GAM predicts that a substitutional Se impurity at the Te site (next to 4 Cd) in Cd₅MgS₄Te₂ (No. 156) (1/8 substitution) (remark: doubtful: it includes the strain energy of another functional's geometry) has a substitution energy of -0.51 eV.
r2SCAN meta-GGA gives a substitutional Cd impurity at the Co site (12-fold site) in antiperovskite Co₄N (1/32 substitution) a DOS near EF (about ±0.4 eV) of 0.842 states/eV per atom, a near-EF spin polarization of -78.07 % and a largest on-site spin moment of 2.147 Bohr magnetons.
r2SCAN meta-GGA gives ZrSnBr₆ (112̄0) (No. 148) (6.8 Å thick film) a CBM depth below vacuum of 4.05 eV.
DFT (PBEsol) predicts that Ca2AgCu4Ga3 (C222) has a DOS near EF (about ±0.4 eV) of 0.428 states/eV per atom.
DFT-LDA predicts that W₄Nb₂C₃N₃ (No. 156) has a DOS near EF (about ±0.4 eV) of 0.280 states/eV per atom.
HSE06 hybrid DFT predicts that a neutral Mn-site vacancy in MnSr₂Si₂O₇ (No. 113) (48-atom cell, chemical potentials of the pure elements) has a defect formation energy of 5.73 eV.
r2SCAN meta-GGA predicts that Sc₂YN₃ (100) (No. 59) (4.9 Å thick film) has an average nearest-neighbor distance ⟨dNN⟩ of 2.211 angstrom, a vertical distance between the film's topmost and bottommost nuclei of 3.367 angstrom and a minimum interatomic distance of 2.150 angstrom.
DFT (PBEsol) predicts that Co₃Fe (No. 164) has a DOS near EF (about ±0.4 eV) of 1.198 states/eV per atom, a near-EF spin polarization of -15.65 % and a largest on-site spin moment of 1.612 Bohr magnetons.
DFT (PBEsol) gives Sn₆CuAu₃Pd₂ (101̄0) (No. 164) (7.2 Å thick film) a vacuum work function of 4.24 eV.
r2SCAN+D4 gives ZnCd₂SSe₂ (112̄0) (No. 156) (4.1 Å thick film) a surface formation energy of 0.41 J m⁻².
HSE06 hybrid DFT predicts that a substitutional P impurity at the Te site (site 1 of 7) in ordered CdSe₀.₁₂₅Te₀.₈₇₅ (No. 156) (1/21 substitution) has a substitution energy of 2.10 eV.
HISS gives ordered Hf₀.₂₅Ti₀.₇₅O₂ (No. 8) a calculated maximum bandgap in the neighbourhood of the Fermi energy of 4.568 eV and a calculated energy gap between occupied and unoccupied states of 4.568 eV.